Computed values

formula	symmetry	system	functional	remark	overall reaction energy per atom removed [eV]
CaF2(111)	-	reaction Ca* + 2 F* + 2 NH3(g) → Ca vacancy + CaF2(NH3)2(g) at a top Ca atom (originally bonded to 7 F), 1.52 nm² cell	RPBE//r2SCAN+rVV10	not checked against measurements	3.30
InF3(01-12)	-	reaction In* + 3 F* + 2 CH3OH(g) → In vacancy + InF(OCH3)2(g) + 2 HF(g) at a top In atom (originally bonded to 6 F), 1.17 nm² cell	RPBE//r2SCAN+rVV10	r2SCAN+rVV10 missed its lab check on which materials etch	4.03
Co(0001) with an adatom	-	reaction Co* + 2 CO(g) → Co(CO)2(g) at the added Co atom (originally bonded to 3 Co), 1.31 nm² cell	rev-vdW-DF2//r2SCAN+rVV10	not checked against measurements	-0.09
surface-fluorinated α-Al2O3(0001), 10.2 F nm⁻²	-	reaction Al* + 3 F* + 2 H(Me2amd)(g) → Al vacancy + AlF(Me2amd)2(g) + 2 HF(g) (Me2amd = N,N'-dimethylacetamidinate) at a top Al atom (originally bonded to 3 F and 3 O), for a reconstructed variant of the surface, lateral cell area 1.37 nm²	HSE06-D3(BJ)//r2SCAN+rVV10	r2SCAN+rVV10 missed its lab check on which materials etch; the starting site has a lower form; the surface has many rebuilt forms, and lower ones may exist	4.60
α-AlF3(11-20)	-	reaction Al* + 3 F* + 3 H2(g) → Al vacancy + AlH3(g) + 3 HF(g) at a top Al atom (originally bonded to 5 F), A = 1.39 nm² per surface cell	rev-vdW-DF2//r2SCAN+rVV10	r2SCAN+rVV10 missed its lab check on which materials etch	8.63
β-phase ZrF4(100) with a single added ZrF4 unit	-	reaction Zr* + 4 F* + Sn(acac)2(g) → ZrF3(acac)(g) + SnF(acac)(g) at the added Zr atom (originally bonded to 6 F), A = 1.54 nm² per surface cell	RPBE//r2SCAN+rVV10	r2SCAN+rVV10 missed its lab check on which materials etch	-0.67
LaCl3(10-10) slab	-	reaction La* + 3 Cl* + 2 pyridine(g) → La vacancy + LaCl3(py)2(g) (py = pyridine) at a top La atom (originally bonded to 8 Cl), A = 1.96 nm² per surface cell	rev-vdW-DF2//r2SCAN+rVV10	not checked against measurements	2.15
MgCl2(10-14) slab	-	reaction Mg* + 2 Cl* + 2 NH3(g) → Mg vacancy + Mg(NH2)2(g) + 2 HCl(g) at a top Mg atom (originally bonded to 5 Cl), A = 1.56 nm² per surface cell	HSE06-D3(BJ)//r2SCAN+rVV10	r2SCAN+rVV10 missed its lab check on which materials etch	6.56
fivefold site on the (01-12) surface of GaF3	-	reaction Ga* + 3 F* + 2 HCl(g) → Ga vacancy + GaFCl2(g) + 2 HF(g) at a top Ga atom (originally bonded to 5 F), A = 2.01 nm² per surface cell	ωB97M-V//r2SCAN+rVV10	r2SCAN+rVV10 missed its lab check on which materials etch	3.73
SnF4(001) slab	-	reaction Sn* + 4 F* + 3 Hhfac(g) → Sn vacancy + SnF(hfac)3(g) + 3 HF(g) at a top Sn atom (originally bonded to 6 F), A = 1.65 nm² per surface cell	ωB97M-V//r2SCAN+rVV10	r2SCAN+rVV10 missed its lab check on which materials etch	3.76
LaF3(0001)	-	reaction La* + 3 F* + 3 CH4(g) → La vacancy + La(CH3)3(g) + 3 HF(g) at a top La atom (originally bonded to 9 F), 1.33 nm² cell	ωB97M-V//r2SCAN+rVV10	r2SCAN+rVV10 missed its lab check on which materials etch	15.01
Cl-terminated m-HfO2(-111) (9.2 Cl nm⁻²)	-	reaction Hf* + 4 Cl* + 4 Hhfac(g) → Hf vacancy + Hf(hfac)4(g) + 4 HCl(g) at a top Hf atom (originally bonded to 4 O and 3 Cl), A = 1.31 nm² per surface cell	RPBE//r2SCAN+rVV10	r2SCAN+rVV10 missed its lab check on which materials etch; includes the strain of a crowded layer; may include a rearrangement of the surface	-2.03
periodic bulk crystal of NiCl2	R-3m	etch reaction NiCl2(s) + 2 HNMe2(g) → Ni(NMe2)2(g) + 2 HCl(g)	r2SCAN+rVV10	its electronic state is in doubt	4.32
CoCl2(10-14)	-	reaction Co* + 2 Cl* + 2 pyridine(g) → Co vacancy + CoCl2(py)2(g) (py = pyridine) at a top Co atom (originally bonded to 5 Cl), 1.49 nm² cell	r2SCAN+rVV10	not checked against measurements	0.12
bare rutile TiO2(110)	-	reaction Ti* + 4 CH3COOH(g) → Ti vacancy holding 4 H + Ti(CH3COO)4(g) at a top Ti atom (originally bonded to 5 O), 1.15 nm² cell	RPBE//r2SCAN+rVV10	r2SCAN+rVV10 missed its lab check on which materials etch; sensitive to the slab's thickness	-0.13
fluorinated wurtzite ZnO(10-10) with 11.9 F/nm²	-	reaction Zn* + 2 F* + HBr(g) → Zn vacancy + ZnFBr(g) + HF(g) at a top Zn atom (originally bonded to 4 F and 1 O), A = 1.34 nm² per surface cell	HSE06-D3(BJ)//r2SCAN+rVV10	r2SCAN+rVV10 missed its lab check on which materials etch; the surface is metastable, as it has a lower form	1.67
bulk Ga2O3	C2/m	etch reaction 1/2 Ga2O3(s) + 3 Hhfac(g) → Ga(hfac)3(g) + 1.5 H2O(g)	RPBE//r2SCAN+rVV10	only r2SCAN+rVV10 has a lab check's verdict	-0.32
beta-ZrF4 (100)	-	reaction Zr* + 4 F* + 2 HCl(g) → Zr vacancy + ZrF2Cl2(g) + 2 HF(g) at a top Zr atom (originally bonded to 6 F), A = 1.54 nm² per surface cell	r2SCAN+rVV10	this method missed its lab check on which materials etch	3.84
periodic bulk crystal of ZnF2	P42/mnm	etch reaction ZnF2(s) + 2 CH3OH(g) → Zn(OCH3)2(g) + 2 HF(g)	r2SCAN+rVV10	-	3.63
periodic bulk crystal of LiF	Fm-3m	etch reaction LiF(s) + HCl(g) → LiCl(g) + HF(g)	r2SCAN+rVV10	-	2.63
bulk HfO2	P21/c	etch reaction HfO2(s) + 4 CH3COOH(g) → Hf(CH3COO)4(g) + 2 H2O(g)	rev-vdW-DF2//r2SCAN+rVV10	only r2SCAN+rVV10 has a lab check's verdict	0.27
crystalline Cu	Fm-3m	etch reaction Cu(s) + 2 HCl(g) + 2 PMe3(g) → CuCl2(PMe3)2(g) + H2(g)	rev-vdW-DF2//r2SCAN+rVV10	only r2SCAN+rVV10 has a lab check's verdict	-1.31
clean In2O3(111), bixbyite (D5_3) structure	-	reaction In* + 3 CH3OH(g) → In vacancy holding 3 H + In(OCH3)3(g) at a top In atom (originally bonded to 5 O), A = 1.78 nm² per surface cell	rev-vdW-DF2//r2SCAN+rVV10	r2SCAN+rVV10 missed its lab check on which materials etch	1.43
amorphous-phase HfF4	-	reaction Hf* + 4 F* + 4 SiI4(g) → Hf vacancy + HfI4(g) + 4 SiFI3(g) at a top Hf atom (originally bonded to 6 F), A = 1.39 nm² per surface cell	ωB97M-V//r2SCAN+rVV10	r2SCAN+rVV10 missed its lab check on which materials etch; one site of one small amorphous model	2.12